ωB97X-D3(BJ) gives the gas-phase protolysis Ir(MeCp)(chd) + HCl → Ir(chd)Cl + MeCpH (MeCpH: 1-methylcyclopentadiene, chd: 1,3-cyclohexadiene) a 298 K reaction entropy at 1 bar of 53.6 J/(mol K) and a zero-point vibrational energy contribution to the heat of reaction of 7.8 kJ mol⁻¹. ωB97X-D3(BJ) gives the gas-phase abstraction Nb((CH3)3CN)(N(CH3)2)3 + H → Nb((CH3)3CN)(CH3NCH2)(N(CH3)2)2 + H2 a 298 K reaction entropy at 1 bar of 41.5 J/(mol K) and a zero-point vibrational energy contribution to the heat of reaction of -12.0 kJ mol⁻¹. ωB97X-D3(BJ) gives the gas-phase abstraction Ru(EtCp)2 + H → Ru(cyclo[C(CH2CH2)CHCHCHCH])(EtCp) + H2 a 298 K reaction entropy at 1 bar of 27.0 J/(mol K) and a zero-point vibrational energy contribution to the heat of reaction of -13.2 kJ mol⁻¹. ωB97X-D3(BJ) gives the vapor-phase ligand metathesis of PtCl2(CO)2 with SiH2Cl2 giving PtHCl(CO)2 and SiHCl3 a 298 K reaction entropy at 1 bar of 8.9 J/(mol K) and a zero-point vibrational energy contribution to the heat of reaction of 0.4 kJ mol⁻¹. ωB97X-D3(BJ) predicts that the gas-phase reaction Si(CH3)3(OCH3) + cyclo[OSiH2OSiH2] → Si(CH3)3(OSiH2OSiH2OCH3) (second reactant: a molecular model of a siloxane ring of two Si; surface modeled: silica) has a 298 K reaction entropy at 1 bar of -145.1 J/(mol K) and a zero-point vibrational energy contribution to the heat of reaction of 5.5 kJ mol⁻¹. ωB97X-D3(BJ) predicts that the exchange reaction NbCl$_5$(g) + Zn(C$_2$H$_5$)$_2$(g) → Nb(C$_2$H$_5$)Cl$_4$(g) + Zn(C$_2$H$_5$)Cl(g) has a 298 K reaction entropy at 1 bar of 3.4 J/(mol K) and a zero-point vibrational energy contribution to the heat of reaction of 2.7 kJ mol⁻¹. ωB97X-D3(BJ) gives the gas-phase protolysis CuCl + (CH3)2NNH2 → Cu(CH3N(CH3)NH) + HCl a 298 K reaction entropy at 1 bar of -10.9 J/(mol K) and a zero-point vibrational energy contribution to the heat of reaction of -14.6 kJ mol⁻¹. ωB97X-D3(BJ) predicts that the exchange reaction Rh(CH$_2$CHCH$_2$)$_3$(g) + AlI$_3$(g) → Rh(CH$_2$CHCH$_2$)$_2$I(g) + Al(CH$_2$CHCH$_2$)I$_2$(g) has a 298 K reaction entropy at 1 bar of 37.6 J/(mol K) and a zero-point vibrational energy contribution to the heat of reaction of -3.2 kJ mol⁻¹. ωB97X-D3(BJ) predicts that RuOF$_4$ + N$_2$H$_4$ → RuO(NH$_2$NH)F$_3$ + HF (gas-phase protonolysis) has a 298 K reaction entropy at 1 bar of -12.3 J/(mol K) and a zero-point vibrational energy contribution to the heat of reaction of -6.7 kJ mol⁻¹. ωB97X-D3(BJ) gives the formation of Ti(SiBrCl$_2$)Br$_3$ from TiBr$_4$ and SiCl$_2$ via gas-phase insertion a 298 K reaction entropy at 1 bar of -159.8 J/(mol K) and a zero-point vibrational energy contribution to the heat of reaction of 5.1 kJ mol⁻¹. ωB97X-D3(BJ) gives the gas-phase reaction RuCp2 + SiH(OSiH3)3 → RuHCp + Si(OSiH3)3(cyclo[CHCHCHCHCH]) (second reactant: a molecular model of a hydride; surface modeled: silica) a 298 K reaction entropy at 1 bar of 46.1 J/(mol K) and a zero-point vibrational energy contribution to the heat of reaction of -10.4 kJ mol⁻¹. ωB97X-D3(BJ) predicts that the vapor-phase ligand metathesis of Ni(CH2CHCH2)2 with AlCl3 giving Ni(CH2CHCH2)Cl and Al(CH2CHCH2)Cl2 has a 298 K reaction entropy at 1 bar of 50.2 J/(mol K) and a zero-point vibrational energy contribution to the heat of reaction of -2.2 kJ mol⁻¹. ωB97X-D3(BJ) predicts that the gas-phase oxidative addition Ru(chd)(CO)2 + SiH4 → RuH(SiH3)(chd)(CO)2 (chd: 1,3-cyclohexadiene) (remark: the bond is only partly broken in the product) has a 298 K reaction entropy at 1 bar of -153.7 J/(mol K) and a zero-point vibrational energy contribution to the heat of reaction of 8.9 kJ mol⁻¹. ωB97X-D3(BJ) gives the gas-phase reaction Al(CH3CH(CH3)O)(CH3)2 + HOSiH2OSiH2OH → Al(OSiH2OSiH2OH)(CH3)2 + CH3CH(CH3)OH (second reactant: a molecular model of a pair of neighbouring silanols; surface modeled: silica) (remark: the new group bends back onto the metal, which a surface may not allow) a 298 K reaction entropy at 1 bar of -40.0 J/(mol K) and a zero-point vibrational energy contribution to the heat of reaction of 5.3 kJ mol⁻¹. ωB97X-D3(BJ) gives the protonolysis reaction MoCl$_4$ + CH$_3$CH(CH$_3$)OH → Mo(CH$_3$CH(CH$_3$)O)Cl$_3$ + HCl in the gas phase a 298 K reaction entropy at 1 bar of -16.0 J/(mol K) and a zero-point vibrational energy contribution to the heat of reaction of -10.6 kJ mol⁻¹. ωB97X-D3(BJ) gives the gas-phase oxidative addition Rh(hfac)(CO) + SiH4 → RhH(SiH3)(hfac)(CO) (hfac: hexafluoroacetylacetonate) a 298 K reaction entropy at 1 bar of -146.7 J/(mol K) and a zero-point vibrational energy contribution to the heat of reaction of 8.9 kJ mol⁻¹.